Calculated properties

Sr2PtIn6 (space group P-3m1, trigonal) by r²SCAN → unscreened Drude plasma energy 4.48 eV, smallest eigenvalue of the unscreened plasma frequency tensor 4.36 eV, lowest plasmon energy 11.16 eV, localized surface plasmon resonance quality factor −ε1/ε2 at 633 nm 0.86, absorptance averaged over the solar spectrum in the opaque limit 31 %, daylight transmission at 10 nm thickness 31 %
C26H30N12O8 (space group P-1, triclinic) by r2SCAN+rVV10 → shortest H–N distance 1.01 angstrom, shortest H–O distance 1.02 angstrom, shortest C–H distance 1.08 angstrom, shortest C–O distance 1.22 angstrom, shortest C–N distance 1.33 angstrom
ZrTaFe (space group Amm2) by r²SCAN → occupation n_4d per Zr atom 3.1, band center ε_4d − EF of occupied Zr states -1.72 eV, occupation n_5d per Ta atom 4.1, band center ε_5d − EF of occupied Ta states -1.94 eV, occupation n_3d per Fe atom 6.7, band center ε_3d − EF of occupied Fe states -2.31 eV
C10H6Cd2O10 (space group C2/c, monoclinic) by r2SCAN+rVV10 → band gap pressure coefficient -96.3 meV/GPa, calculated bandgap volume deformation potential αV 3.35 eV, calculated slope of the minimum direct gap vs. ln(V/V0) 3.45 eV, hydrostatic bulk modulus 34.8 GPa